Calculated properties

[PBEsol ΔSCF on r2SCAN+rVV10 geometries] aminated monoclinic HfO2(001), with 3.8 bridging NH2 and 3.8 bridging OH per nm², surface Hf atom (bonded to 6 O; 1.7 Å below the adsorbate-free surface's top heavy atom) beside intact adsorbed O3, coverage 0.95 per nm² (remark: its lab check passed, but had no case like this; the surface is metastable, as it has a lower form; at best metastable, as a reacted form is lower; a bond of the surface opens; less sure for a transition metal in a compound): hafnium 4f7/2 core-electron binding energy shift (ΔCEBE) from the same level in the substrate = 0.01 eV